First-principles data

[PET-OMat-S (machine-learned potential)] GaV2C MAX phase(11-20) slab, 4.4 Å film: γ_surf = 2.51 J/m^2
[PBEsol] HfInAgS3(010) slab in Cmcm, 15.0 Å film: γ_surf = 0.28 J/m^2
[LDA] Co3Ni in Pm-3m, (111) surface, 4.0 Å film (remark: doubtful: it includes the strain energy of another functional's geometry): γ_surf = 3.00 J/m^2
[PBEsol] ZrNi2In5 in I4/mmm, (100) surface, 6.5 Å film: γ_surf = 1.15 J/m^2
[MACE-MPA-0 (machine-learned potential)] MoNbN(11-20) slab in P3m1, 7.7 Å film: γ_surf = 2.11 J/m^2
[PET-OMat-S (machine-learned potential)] Ru2Ag3LiO6(010) slab in C2/m, 4.4 Å film: γ_surf = 1.08 J/m^2
[PBEsol] Ca2BiAs in P4/mmm, (110) surface, 10.0 Å film: γ_surf = 0.61 J/m^2
[vdW-DF-C09] half-Heusler NiTiSb(110) slab, 12.5 Å film (remark: doubtful: it includes the strain energy of another functional's geometry): γ_surf = 1.47 J/m^2
[LAK] KBiS2 in P-3m1, (10-10) surface, 10.5 Å film (remark: doubtful: it includes the strain energy of another functional's geometry): γ_surf = 0.35 J/m^2
[SG4] ZnV2N(11-20) slab in R-3m, 5.7 Å film (remark: doubtful: it includes the strain energy of another functional's geometry): γ_surf = 2.60 J/m^2
[r²SCAN+rVV10] Zn3ScMg(001) slab in Cmcm, 6.5 Å film: γ_surf = 1.54 J/m^2
[MEAM (force field)] Ni3Fe2Mn(100) slab in C2/m, 14.9 Å film: γ_surf = 2.08 J/m^2
[LDA] dicalcium cuprate (Ca2CuO3) in Immm, (100) facet, 6.5 Å film (remark: doubtful: it includes the strain energy of another functional's geometry): γ_surf = 1.56 J/m^2
[r²SCAN] Pd4PtTa2(100) slab in C2/m, 8.9 Å film: γ_surf = 2.24 J/m^2
[r²SCAN+SOC] WHg2TlF6 in Immm, (010) surface, 7.8 Å film: γ_surf = 0.09 J/m^2
[r²SCAN] Ga2O3 in Pbcn, (100) surface, 3.7 Å film: γ_surf = 1.43 J/m^2